According to RPBE + Boltzmann transport, tetragonal YC2 (I4/mmm) (remark: the same calculation in r2SCAN missed its lab check) has a λa at 295 K, electron mean free path from (ρλ)_a/ρph,a of 5.84 nm, an electron mean free path in the c direction at 295 K, as the ρλ product over the electron-phonon resistivity of 7.10 nm, a current-weighted average electronic mean free path in the a direction at 295 K of 6.35 nm and a current-weighted average electronic mean free path in the c direction at 295 K of 7.07 nm.
According to PBEsol + Boltzmann transport, SnP (I4mm) (remark: the same calculation in r2SCAN missed its lab check) has a λa at 295 K, electron mean free path from (ρλ)_a/ρph,a of 16.2 nm, an electron mean free path in the c direction at 295 K, as the ρλ product over the electron-phonon resistivity of 15.2 nm, a current-weighted average electronic mean free path in the a direction at 295 K of 16.7 nm and a current-weighted average electronic mean free path in the c direction at 295 K of 15.7 nm.
According to RPBE + Boltzmann transport, L12 NbRu3 (Pm-3m) (remark: the same calculation in r2SCAN missed its lab check; the mean free path is too short for Boltzmann transport to be reliable) has a λ_mfp at 295 K, from ρλ/ρe-ph of 3.57 nm and a current-weighted electron MFP at 295 K of 4.70 nm.
According to RPBE + Boltzmann transport, orthorhombic YNi4Si (Cmmm) (cell chosen so that a < b) (remark: the same calculation in r2SCAN missed its lab check) has a λa at 295 K, electron mean free path from (ρλ)_a/ρph,a of 7.23 nm, an electron mean free path λ along b at 295 K, from the ρλ product and the phonon-limited resistivity of 7.51 nm, an electron mean free path in the c direction at 295 K, as the ρλ product over the electron-phonon resistivity of 6.55 nm, a current-weighted average electronic mean free path in the a direction at 295 K of 8.05 nm, a current-weighted electron mean free path along the b axis at 295 K of 8.51 nm and a current-weighted average electronic mean free path in the c direction at 295 K of 7.37 nm.
According to RPBE + Boltzmann transport, Ni5Al3 (Cmmm) (with the a axis shorter than b) (remark: the same calculation in r2SCAN missed its lab check) has a λa at 295 K, electron mean free path from (ρλ)_a/ρph,a of 8.79 nm, an electron mean free path λ along b at 295 K, from the ρλ product and the phonon-limited resistivity of 8.57 nm, an electron mean free path in the c direction at 295 K, as the ρλ product over the electron-phonon resistivity of 8.81 nm, a current-weighted average electronic mean free path in the a direction at 295 K of 9.96 nm, a current-weighted electron mean free path along the b axis at 295 K of 9.56 nm and a current-weighted average electronic mean free path in the c direction at 295 K of 9.66 nm.
At the r2SCAN+SOC + Boltzmann transport level, cubic Li2PtGa (F-43m) (remark: the same calculation in r2SCAN missed its lab check) shows a λ_mfp at 295 K, from ρλ/ρe-ph of 9.93 nm and a current-weighted electron MFP at 295 K of 10.6 nm.
According to PBEsol + Boltzmann transport, A15 Mo3Al (remark: the same calculation in r2SCAN missed its lab check) has a λ_mfp at 295 K, from ρλ/ρe-ph of 7.69 nm and a current-weighted electron MFP at 295 K of 8.20 nm.
According to RPBE + Boltzmann transport, Ru2B3 (P63/mmc) (remark: the same calculation in r2SCAN missed its lab check) has a λa at 295 K, electron mean free path from (ρλ)_a/ρph,a of 29.0 nm, an electron mean free path in the c direction at 295 K, as the ρλ product over the electron-phonon resistivity of 21.7 nm, a current-weighted average electronic mean free path in the a direction at 295 K of 32.0 nm and a current-weighted average electronic mean free path in the c direction at 295 K of 23.9 nm.
At the r2SCAN+SOC + Boltzmann transport level, hexagonal LaCu2 (P6/mmm) (remark: the same calculation in r2SCAN missed its lab check) shows a λa at 295 K, electron mean free path from (ρλ)_a/ρph,a of 6.00 nm, an electron mean free path in the c direction at 295 K, as the ρλ product over the electron-phonon resistivity of 5.60 nm, a current-weighted average electronic mean free path in the a direction at 295 K of 6.32 nm and a current-weighted average electronic mean free path in the c direction at 295 K of 6.24 nm.
According to RPBE + Boltzmann transport, Ti3SiC2 MAX phase (remark: the same calculation in r2SCAN missed its lab check) has a λa at 295 K, electron mean free path from (ρλ)_a/ρph,a of 9.13 nm, an electron mean free path in the c direction at 295 K, as the ρλ product over the electron-phonon resistivity of 6.59 nm, a current-weighted average electronic mean free path in the a direction at 295 K of 10.3 nm and a current-weighted average electronic mean free path in the c direction at 295 K of 7.37 nm.
At the PBEsol + Boltzmann transport level, cubic YMgCu4 (F-43m) (remark: the same calculation in r2SCAN missed its lab check) shows a λ_mfp at 295 K, from ρλ/ρe-ph of 9.63 nm and a current-weighted electron MFP at 295 K of 10.4 nm.
At the RPBE + Boltzmann transport level, CsCl-type RhAl (remark: the same calculation in r2SCAN missed its lab check) shows a λ_mfp at 295 K, from ρλ/ρe-ph of 34.9 nm and a current-weighted electron MFP at 295 K of 50.1 nm.